First-principles data

1. MnCr<sub>2</sub>Se<sub>3</sub>S (Cm, monoclinic): r²SCAN bulk elastic modulus 64 GPa
2. ordered Cu<sub>3</sub>Ga<sub>0.75</sub>Al<sub>0.25</sub> (P4/mmm, tetragonal): r²SCAN bulk elastic modulus 150 GPa
3. cesium rubidium magnesium chloride (CsRb<sub>2</sub>Mg<sub>2</sub>Cl<sub>7</sub>) (I4/mmm, tetragonal): r²SCAN with spin–orbit coupling spin-splitting energy ΔE (VB) 0.00 meV, valence-band spin-splitting constant 0.00 eV Å, conduction-electron spin splitting 0.00 meV, spin-splitting parameter α of the conduction band 0.00 eV Å
4. Ti-Pd compound Ti<sub>5</sub>Pd<sub>3</sub> (P4/mmm, tetragonal): r²SCAN log-log slope of magnetic moment versus volume 2.09, bulk modulus under hydrostatic loading 150 GPa
5. C<sub>16</sub>H<sub>13</sub>IN<sub>2</sub>O (P-1, triclinic): r²SCAN+rVV10 number of electrons in occupied 2p states per C atom 2.7, C 2p-band center vs. VBM (occupied states) -4.91 eV, number of electrons in occupied 1s states per H atom 0.7, H 1s-band center vs. VBM (occupied states) -5.78 eV, number of electrons in occupied 2p states per O atom 4.7, O 2p-band center vs. VBM (occupied states) -3.89 eV
6. Ru-Pd-Al compound Ru<sub>2</sub>PdAl<sub>3</sub> (P4/mmm, tetragonal): r²SCAN mean atoms-in-molecules (AIM) charge on Ru -2.31 e, mean atoms-in-molecules (AIM) charge on Pd -1.44 e, mean atoms-in-molecules (AIM) charge on Al 2.02 e
7. C<sub>4</sub>H<sub>3</sub>N<sub>5</sub> (P2<sub>1</sub>/c, monoclinic): r²SCAN+rVV10 number of electrons in occupied 2p states per C atom 2.7, C 2p-band center vs. VBM (occupied states) -4.99 eV, number of electrons in occupied 1s states per H atom 0.7, H 1s-band center vs. VBM (occupied states) -5.70 eV, number of electrons in occupied 2p states per N atom 3.3, N 2p-band center vs. VBM (occupied states) -3.91 eV
8. manganese rhodium telluride (Mn<sub>2</sub>RhTe<sub>6</sub>) (P-31m, trigonal): r²SCAN+rVV10 highest spin moment in any atom-centred sphere 3.60 Bohr magnetons